| Crystal | Symmetry | Theory | Result |
|---|---|---|---|
| tetragonal Pt2TaGa | No. 123 | r2SCAN | DOS at the Fermi level (SOC included) 0.78 per eV per atom |
| LaPd6Au5 | Immm | r2SCAN | DOS at the Fermi level (SOC included) 0.25 per eV per atom |
| hexagonal CaY2Au6 | No. 191 | r2SCAN | DOS at the Fermi level (SOC included) 0.57 per eV per atom |
| rhombohedral Pd12Au6Sb | No. 148 | r2SCAN | DOS at the Fermi level (SOC included) 0.58 per eV per atom |
| Cu6AuGa | P-6m2 | r2SCAN | DOS at the Fermi level (SOC included) 0.25 per eV per atom |
| triclinic W2Al3Ge | No. 1 | r2SCAN | DOS at the Fermi level (SOC included) 0.25 per eV per atom |
| tetragonal Cu4Zn8Sn | No. 139 | r2SCAN | DOS at the Fermi level (SOC included) 0.30 per eV per atom |
| orthorhombic Ba2AgBi3 | No. 25 | r2SCAN+rVV10 | DOS at the Fermi level (SOC included) 0.37 per eV per atom |
| monoclinic Ta2Nb4C3P3 | No. 15 | r2SCAN | DOS at the Fermi level (SOC included) 0.32 per eV per atom; E_coh (SOC) 6.99 eV atom⁻¹ |
| Ba4Pt3Au | Pmm2 | r2SCAN | DOS at the Fermi level (SOC included) 0.33 per eV per atom |
| monoclinic Dy2HoIn3Te6 | No. 12 | r2SCAN+rVV10 | DOS at the Fermi level (SOC included) 0.018 per eV per atom |
| Ba2CaIn2Bi4 | C2/m | r2SCAN+rVV10 | DOS at the Fermi level (SOC included) 0.25 per eV per atom |
| trigonal NiRuTeO6 | No. 163 | r2SCAN+U | DOS at the Fermi level (SOC included) 0.12 per eV per atom |
| tetragonal HfTiPd4Zn2 | No. 123 | r2SCAN | DOS at the Fermi level (SOC included) 0.59 per eV per atom |
| monoclinic Hf4InN | No. 10 | r2SCAN | DOS at the Fermi level (SOC included) 0.42 per eV per atom |
| trigonal Sc2AuGa3 | No. 156 | r2SCAN | DOS at the Fermi level (SOC included) 0.20 per eV per atom |
| orthorhombic Ba3P3I2 | No. 62 | r2SCAN+rVV10 | DOS at the Fermi level (SOC included) 0.17 per eV per atom |
| tetragonal LaIrZnGe2 | No. 119 | r2SCAN | DOS at the Fermi level (SOC included) 0.55 per eV per atom |
| monoclinic Y6SbAs3P2 | No. 12 | r2SCAN | DOS at the Fermi level (SOC included) 0.09 per eV per atom |
| Pd14CuSn | Amm2 | r2SCAN | DOS at the Fermi level (SOC included) 1.21 per eV per atom |
| Ba2Rh3IrGe4 | P-4m2 | r2SCAN | DOS at the Fermi level (SOC included) 0.22 per eV per atom |
| hexagonal Zr3RhAu2Al3 | No. 189 | r2SCAN | DOS at the Fermi level (SOC included) 0.46 per eV per atom |
| antiperovskite Nd3SnN | Pm-3m | r2SCAN+rVV10 | DOS at the Fermi level (SOC included) 0.56 per eV per atom |
| monoclinic Au2InSn | No. 6 | r2SCAN | DOS at the Fermi level (SOC included) 0.34 per eV per atom |
| cubic CsHgBr3 | No. 221 | r2SCAN+rVV10 | DOS at the Fermi level (SOC included) 0.14 per eV per atom |
| Ni5Zn2Sb | I4/mmm | r2SCAN | DOS at the Fermi level (SOC included) 0.52 per eV per atom |
| HfZn12 | I4/mmm | r2SCAN | DOS at the Fermi level (SOC included) 0.24 per eV per atom; E_coh (SOC) 1.93 eV atom⁻¹ |
| monoclinic Sr8Sn2Ge | No. 12 | r2SCAN | DOS at the Fermi level (SOC included) 0.35 per eV per atom |
| La2HfZrPt2 | Ibam | r2SCAN | DOS at the Fermi level (SOC included) 0.79 per eV per atom; E_coh (SOC) 5.86 eV atom⁻¹ |
| orthorhombic WFe5Pt6 | No. 65 | r2SCAN | DOS at the Fermi level (SOC included) 0.53 per eV per atom; E_coh (SOC) 5.41 eV atom⁻¹ |
| Sr2PtCu3Ga4 | P-4m2 | r2SCAN | DOS at the Fermi level (SOC included) 0.44 per eV per atom |
| monoclinic SrLa8Ir4 | No. 12 | r2SCAN | DOS at the Fermi level (SOC included) 0.84 per eV per atom |